HSE06 run on 4H-carborundum, complex formed by antisite C on the Si sublattice and substitutional vanadium on the Si site, 4H polytype, charge -1, spin 1, on the quasi-cubic site of Si and the quasi-cubic site of Si, about C1 symmetry, nucleus: V with 4 C at 2.01 to 2.05 Å, part of the defect and with the most spin (remark: transition-metal guests' couplings missed their lab check; the orbital term is left out, and may be large) finished: ⁵¹V isotropic HFCC = -66.6 MHz, b(⁵¹V) (A∥ = a + 2b) = 7.54 MHz
PBEsol on HSE06 geometries run on β-gallia (space group C2/m), substitutional vanadium on the Ga site, charge +1, spin 1/2, on the Ga site with 6 O at a mean 2.00 Å, about Cs symmetry, nucleus: V with 6 O at 1.87 to 2.07 Å, part of the defect and with the most spin (remark: transition-metal guests' couplings missed their lab check; the orbital term is left out, and may be large) finished: ⁵¹V isotropic HFCC = -101 MHz, b(⁵¹V) (A∥ = a + 2b) = -99.9 MHz